| Formula | Symmetry | Theory | Calculated band gap [eV] |
|---|---|---|---|
| Ca3AuI5 | P-3m1 | r²SCAN+rVV10 | 0.89 |
| Ga23ReB8N32 | P1 | HSE06 hybrid DFT | 1.84 |